Task: estimate the LDA result for orthorhombic ordered CaPb2TeSe1.5S0.5 (Pmmm) (remark: doubtful: it includes the strain energy of another functional's geometry).
Answer: mixing enthalpy with respect to Pmmm Ca2Pb4Te3Se3 and Pmmm Ca2Pb4Se3S3 3.595 meV/atom